Relaxed structures from a DFT study of these cases:
- interstitial He in TiAl3 (I4/mmm)
- a neutral Al vacancy in TiAl3 (I4/mmm); the lowest of the inequivalent Al sites
- He trapped at a vacancy of Al in TiAl3 (I4/mmm); the lowest of the inequivalent Al sites
- a neutral Ti vacancy in TiAl3 (I4/mmm)
- He trapped at a vacancy of Ti in TiAl3 (I4/mmm)
- He migration by the interstitial mechanism in TiAl3 (I4/mmm)

They can include metastable forms, forms that only their symmetry keeps from distorting, and reference structures, such as a clean host or a free molecule. Many lattices were held, and may come from another functional. Learned potentials proposed many of the starting structures, and made any amorphous part.

A supercell (81 Al, 1 He and 27 Ti atoms), relaxed in r2SCAN:
109
Lattice="-11.4657 0 0 0 11.4657 0 5.7329 -5.7329 -12.8346" pbc="T T T"
Al -3.793 -3.822 -12.774
Al -0.029 -3.822 -12.774
Al 3.821 -3.822 -12.807
Ti -1.911 -1.899 -12.827
Al -3.819 0.003 -12.822
Al -0.004 0.003 -12.822
Al 3.821 0.029 -12.773
Ti -5.722 1.911 -12.827
Ti -1.912 1.911 -12.829
Ti 1.899 1.911 -12.827
Al -3.82 3.819 -12.822
Al -0.004 3.818 -12.822
Al 3.821 3.794 -12.774
Ti -1.911 5.72 -12.827
Al -5.736 -3.822 -10.696
Al -1.912 -3.822 -10.681
Al 1.912 -3.822 -10.695
Al -3.824 -1.908 -10.694
Al 0 -1.908 -10.693
Al 3.821 -1.913 -10.695
Al -5.731 -0.001 -10.694
Al -1.912 0 -10.692
Al 1.908 -0.001 -10.693
Al -3.823 1.911 -10.692
Al -0.001 1.911 -10.692
Al 3.821 1.911 -10.681
Al -5.731 3.823 -10.694
Al -1.911 3.822 -10.692
Al 1.907 3.823 -10.694
Al -3.824 5.73 -10.694
Al 0 5.73 -10.694
Al 3.821 5.735 -10.695
Ti -3.823 -3.822 -8.558
Ti 0 -3.822 -8.558
Ti 3.821 -3.822 -8.564
Al -5.734 -1.912 -8.554
Al -1.912 -1.911 -8.553
Al 1.911 -1.912 -8.553
Ti -3.826 -0.004 -8.562
Ti 0.003 -0.003 -8.562
Ti 3.821 -0.001 -8.558
Al -5.734 1.911 -8.554
Al -1.912 1.911 -8.556
Al 1.911 1.911 -8.553
Ti -3.826 3.825 -8.562
Ti 0.002 3.825 -8.562
Ti 3.821 3.823 -8.558
Al -5.735 5.734 -8.554
Al -1.912 5.733 -8.553
Al 1.911 5.733 -8.554
Al -7.644 -1.91 -6.423
Al -3.825 -1.909 -6.419
Al 0.001 -1.909 -6.418
Al -5.731 -0.002 -6.419
Al -1.912 -0.01 -6.426
Al 1.909 -0.002 -6.418
Al -7.644 1.911 -6.418
Al -3.833 1.911 -6.426
Al 0.01 1.911 -6.426
Al -5.732 3.824 -6.419
Al -1.912 3.832 -6.426
Al 1.908 3.824 -6.418
Al -7.645 5.732 -6.423
Al -3.825 5.731 -6.419
Al 0.001 5.73 -6.418
Al -5.733 7.644 -6.423
Al -1.912 7.644 -6.418
Al 1.909 7.643 -6.423
Ti -1.913 1.91 -4.361
Ti 1.913 -1.914 -4.283
Al -7.644 -0.003 -4.292
Al -3.824 -0.002 -4.254
Al 0.001 -0.001 -4.253
Ti -9.553 1.911 -4.275
Ti -5.736 1.911 -4.275
Al -7.645 3.825 -4.292
Al -3.824 3.823 -4.253
Al 0 3.822 -4.253
Ti -5.736 5.735 -4.283
Ti -1.912 5.735 -4.275
Ti 1.913 5.735 -4.283
Al -7.645 7.644 -4.296
Al -3.825 7.644 -4.292
Al 0.002 7.644 -4.292
Ti -5.736 9.551 -4.283
Ti -1.912 9.552 -4.275
He -1.907 1.915 -2.623
Al -1.913 -0.217 -2.072
Al -9.515 -0.042 -2.141
Al -5.773 -0.042 -2.141
Al -7.644 1.911 -2.127
Al -4.04 1.91 -2.072
Al 0.22 1.911 -2.071
Al -9.515 3.864 -2.141
Al -5.773 3.863 -2.141
Al -1.912 4.042 -2.071
Al -7.644 5.75 -2.14
Al -3.864 5.773 -2.141
Al 0.042 5.773 -2.141
Al -9.538 7.644 -2.14
Al -5.751 7.644 -2.14
Al -1.912 7.644 -2.127
Al -7.644 9.537 -2.14
Al -3.864 9.515 -2.141
Al 0.04 9.515 -2.141
Ti -3.82 0.003 -0.021
Ti -0.004 0.004 -0.022
Ti -3.82 3.819 -0.022
Ti -0.003 3.819 -0.021

A supercell (81 Al, 1 He and 27 Ti atoms), relaxed in r2SCAN:
109
Lattice="-11.4657 0 0 0 11.4657 0 5.7329 -5.7329 -12.8346" pbc="T T T"
Al -3.816 -3.816 -12.826
Al 0 -3.815 -12.833
Al 3.817 -3.817 -12.827
Ti -5.732 -1.896 -12.822
Ti -1.904 -1.904 -12.829
Ti 1.905 -1.905 -12.829
Al 0.001 0 -12.827
Al 3.815 0 -12.833
Ti -5.732 1.896 -12.822
Ti -1.904 1.905 -12.829
Ti 1.905 1.904 -12.829
Al -3.816 3.816 -12.828
Al 3.817 3.816 -12.827
Ti -1.896 5.733 -12.822
Ti 1.896 5.733 -12.822
Al -5.732 -3.821 -10.697
Al -1.911 -3.822 -10.695
Al 1.912 -3.822 -10.695
Al -3.821 -1.911 -10.696
Al 0.001 -1.911 -10.694
Al 3.822 -1.911 -10.695
Al -5.732 0 -10.697
Al -1.911 0 -10.694
Al 1.912 0 -10.694
Al -3.821 1.911 -10.696
Al 0.001 1.911 -10.694
Al 3.822 1.911 -10.695
Al -5.732 3.821 -10.697
Al -1.911 3.822 -10.696
Al 1.912 3.822 -10.696
Al -3.821 5.733 -10.697
Al 0 5.733 -10.697
Al 3.822 5.733 -10.697
Al -5.732 -1.914 -8.559
Al -1.919 -1.919 -8.578
Al 1.92 -1.919 -8.578
Ti -7.638 0 -8.562
Ti -3.826 0 -8.562
Ti 0 0 -8.551
Al -5.733 1.914 -8.559
Al -1.919 1.919 -8.579
Al 1.92 1.919 -8.578
Ti -7.638 3.826 -8.559
Ti -3.825 3.826 -8.559
Ti 0 3.827 -8.562
Al -5.732 5.733 -8.564
Al -1.913 5.733 -8.559
Al 1.914 5.733 -8.559
Ti -7.639 7.639 -8.56
Ti -3.826 7.639 -8.559
Ti 0 7.639 -8.562
Al 0 -1.975 -6.478
Al -1.975 0 -6.478
Al 1.976 0 -6.478
Al 0.001 1.975 -6.478
Al -7.634 -1.922 -6.421
Al -3.831 -1.923 -6.42
Al -5.732 0 -6.418
Al -7.634 1.922 -6.42
Al -3.831 1.922 -6.421
Al -5.732 3.828 -6.42
Al -1.921 3.831 -6.421
Al 1.923 3.831 -6.42
Al -7.637 5.733 -6.42
Al -3.828 5.733 -6.42
Al 0.001 5.733 -6.418
Al -5.732 7.637 -6.42
Al -1.922 7.634 -6.42
Al 1.923 7.634 -6.421
Al 0 0 -4.754
Ti -5.732 -1.911 -4.278
Ti -1.914 -1.914 -4.287
Ti 1.914 -1.914 -4.287
Al -7.647 0 -4.273
Al -3.817 0 -4.272
Ti -5.732 1.912 -4.278
Ti -1.913 1.914 -4.286
Ti 1.914 1.914 -4.287
Al -7.643 3.823 -4.282
Al -3.822 3.823 -4.282
Al 0.001 3.818 -4.272
Ti -5.732 5.732 -4.279
Ti -1.911 5.732 -4.278
Ti 1.912 5.733 -4.278
Al -7.642 7.643 -4.282
Al -3.822 7.643 -4.282
Al 0.001 7.647 -4.273
He 0.003 -0.002 -2.983
Al -9.465 0.001 -2.083
Al -5.733 0 -2.136
Al -1.997 -0.001 -2.084
Al -7.628 1.927 -2.132
Al -3.836 1.926 -2.131
Al 0.002 1.998 -2.084
Al -9.539 3.837 -2.132
Al -5.732 3.828 -2.138
Al -1.925 3.836 -2.131
Al -7.637 5.733 -2.138
Al -3.827 5.733 -2.138
Al 0.001 5.733 -2.136
Al -9.539 7.629 -2.132
Al -5.732 7.638 -2.138
Al -1.926 7.628 -2.132
Al -7.629 9.539 -2.132
Al -3.836 9.539 -2.132
Al -0.001 9.466 -2.084
Ti 0.001 -0.001 -0.001
Al -9.547 5.733 0.001
Al -5.732 9.547 0.001

A supercell (80 Al, 1 He and 27 Ti atoms), relaxed in r2SCAN:
108
Lattice="-11.4657 0 0 0 11.4657 0 5.7329 -5.7329 -12.8346" pbc="T T T"
Al -5.718 -3.818 -10.684
Al -1.914 -3.818 -10.692
Al 1.889 -3.818 -10.684
Al -3.82 -1.902 -10.694
Al -0.009 -1.902 -10.693
Al 3.818 -1.889 -10.684
Al -5.731 0.01 -10.694
Al -1.914 0.007 -10.691
Al 1.903 0.01 -10.693
Al -3.822 1.915 -10.691
Al -0.006 1.915 -10.691
Al 3.818 1.915 -10.692
Al -5.731 3.82 -10.693
Al -1.914 3.823 -10.691
Al 1.902 3.82 -10.694
Al -3.819 5.732 -10.693
Al -0.009 5.732 -10.694
Al 3.818 5.719 -10.684
Ti -3.826 -3.818 -8.556
Ti -0.003 -3.818 -8.556
Ti 3.818 -3.818 -8.569
Al -5.735 -1.905 -8.561
Al -1.914 -1.907 -8.558
Al 1.905 -1.905 -8.56
Ti -3.822 0.007 -8.551
Ti -0.007 0.007 -8.551
Ti 3.818 0.004 -8.556
Al -5.736 1.915 -8.558
Al 1.907 1.915 -8.558
Ti -3.822 3.823 -8.551
Ti -0.006 3.823 -8.551
Ti 3.818 3.826 -8.556
Al -5.734 5.735 -8.561
Al -1.914 5.737 -8.557
Al 1.906 5.735 -8.561
Al -1.914 1.915 -8.542
Al -7.648 -1.906 -6.423
Al -3.826 -1.906 -6.417
Al -0.003 -1.907 -6.417
Al -5.736 0.003 -6.417
Al -1.914 0.003 -6.411
Al 1.907 0.004 -6.417
Al -7.647 1.915 -6.417
Al -3.826 1.915 -6.411
Al -0.003 1.915 -6.41
Al -5.736 3.826 -6.417
Al -1.915 3.827 -6.411
Al 1.907 3.827 -6.417
Al -7.647 5.736 -6.423
Al -3.826 5.737 -6.417
Al -0.003 5.736 -6.417
Al -5.736 7.647 -6.423
Al -1.914 7.648 -6.417
Al 1.907 7.648 -6.423
Ti -5.739 -1.91 -4.282
Ti -1.915 -1.906 -4.278
Ti 1.911 -1.91 -4.282
Al -7.647 0.004 -4.276
Al -3.827 0.002 -4.273
Al -0.002 0.002 -4.273
Ti -5.735 1.915 -4.278
Ti -1.915 1.915 -4.264
Ti 1.907 1.915 -4.278
Al -7.647 3.826 -4.276
Al -3.827 3.828 -4.273
Al -0.002 3.827 -4.272
Ti -5.739 5.74 -4.282
Ti -1.915 5.736 -4.278
Ti 1.91 5.739 -4.282
Al -7.647 7.648 -4.291
Al -3.826 7.648 -4.276
Al -0.003 7.648 -4.276
Al -9.552 -0.001 -2.14
Al -5.742 -0.001 -2.14
Al -1.914 -0.014 -2.149
Al -7.647 1.915 -2.142
Al -3.844 1.914 -2.149
Al 0.015 1.914 -2.149
Al -9.552 3.831 -2.14
Al -5.742 3.83 -2.14
Al -1.914 3.844 -2.148
Al -7.647 5.74 -2.143
Al -3.83 5.742 -2.14
Al 0.002 5.743 -2.14
Al -9.555 7.648 -2.143
Al -5.739 7.648 -2.143
Al -1.914 7.648 -2.142
Al -7.647 9.556 -2.143
Al -3.831 9.553 -2.14
Al 0.001 9.553 -2.14
Ti -7.647 0.013 0.001
Al -9.588 1.915 0.001
Al -5.706 1.915 0.001
He -1.926 1.923 0
Ti -11.45 3.845 0.001
Ti -7.647 3.818 0.001
Ti -3.844 3.845 0.001
Al -9.547 5.749 0
Al -5.748 5.748 0
Al -1.915 5.707 0.001
Ti -7.647 7.647 0.001
Ti -3.817 7.647 0.001
Ti -0.012 7.648 0.001
Al -9.546 9.547 0
Al -5.748 9.547 0
Al -1.914 9.588 0.001
Ti -11.448 11.448 0.001
Ti -3.845 11.45 0.001

A supercell (81 Al, 1 He and 26 Ti atoms), relaxed in r2SCAN:
108
Lattice="-11.4657 0 0 0 11.4657 0 5.7329 -5.7329 -12.8346" pbc="T T T"
Al 3.874 -3.873 -12.833
Al -5.733 -3.761 -10.677
Al -1.902 -3.808 -10.701
Al 1.902 -3.808 -10.701
Al -3.808 -1.902 -10.701
Al 0 -1.908 -10.692
Al 3.808 -1.902 -10.701
Al -5.733 0 -10.692
Al -1.907 -0.001 -10.692
Al 1.908 0 -10.692
Al -3.808 1.9 -10.701
Al 0 1.907 -10.692
Al 3.808 1.902 -10.7
Al -5.731 3.759 -10.676
Al -1.902 3.808 -10.701
Al 1.902 3.807 -10.7
Al -3.76 5.733 -10.676
Al 0 5.732 -10.692
Al 3.761 5.733 -10.676
Ti -3.823 -3.824 -8.569
Ti 3.825 -3.825 -8.57
Al -5.733 -1.904 -8.562
Al -1.91 -1.911 -8.552
Al 1.911 -1.911 -8.552
Al -5.733 1.903 -8.561
Al -1.91 1.909 -8.551
Al 1.91 1.91 -8.551
Ti -3.823 3.823 -8.57
Ti 3.824 3.824 -8.569
Al -5.732 5.732 -8.601
Al -1.903 5.733 -8.559
Al 1.903 5.733 -8.56
Ti 0.001 -3.817 -8.549
Ti -3.817 0 -8.549
Ti 0 0 -8.542
Ti 3.817 -0.001 -8.549
Ti -0.001 3.817 -8.549
Al -7.64 -1.908 -6.417
Al -3.825 -1.909 -6.417
Al 0 -1.908 -6.411
Al -5.733 0 -6.417
Al -1.908 0 -6.41
Al 1.908 0 -6.41
Al -7.641 1.908 -6.417
Al -3.825 1.908 -6.417
Al 0 1.907 -6.41
Al -5.732 3.825 -6.424
Al -1.907 3.825 -6.417
Al 1.908 3.824 -6.417
Al -7.64 5.732 -6.423
Al -3.825 5.733 -6.424
Al 0 5.732 -6.417
Al -5.732 7.64 -6.424
Al -1.908 7.641 -6.417
Al 1.908 7.64 -6.417
Al -7.636 0 -4.273
Al -3.829 0 -4.273
Ti -9.556 1.909 -4.264
Ti -5.732 1.916 -4.285
Ti -1.908 1.908 -4.264
Al -7.643 3.822 -4.283
Al -3.823 3.823 -4.282
Al 0.001 3.829 -4.273
Ti -9.55 5.733 -4.285
Ti -5.732 5.732 -4.292
Ti -1.915 5.732 -4.285
Al -7.642 7.642 -4.282
Al -3.822 7.642 -4.283
Al 0 7.636 -4.274
Ti -5.733 9.549 -4.285
Ti -9.557 9.557 -4.264
Ti -1.909 9.556 -4.264
Al 0 0 -4.23
Al -9.492 -0.001 -2.158
Al -1.972 0.001 -2.158
Al 0.001 1.973 -2.158
Al -0.002 9.492 -2.159
Al -5.732 -0.001 -2.141
Al -7.634 1.925 -2.133
Al -3.831 1.925 -2.133
Al -9.54 3.831 -2.132
Al -5.733 3.825 -2.142
Al -1.924 3.831 -2.133
Al -7.64 5.733 -2.141
Al -3.825 5.732 -2.141
Al 0 5.733 -2.141
Al -9.54 7.634 -2.133
Al -5.732 7.64 -2.142
Al -1.925 7.634 -2.133
Al -7.633 9.54 -2.133
Al -3.83 9.54 -2.133
Ti -7.64 0 0
Ti -3.825 -0.001 0
He 0.001 0.001 -0.002
Al -9.609 1.858 0
Al -5.732 1.91 0
Ti -7.646 3.819 0.001
Ti -3.818 3.819 0
Ti 0 3.826 0.001
Al -9.555 5.733 0.001
Al -5.732 5.733 0.001
Al -1.91 5.733 0.001
Ti -7.646 7.647 0.001
Ti -3.818 7.647 0.001
Ti 0 7.64 0
Al -9.607 9.606 0.001
Al -5.733 9.555 0
Al -1.855 9.608 -0.001
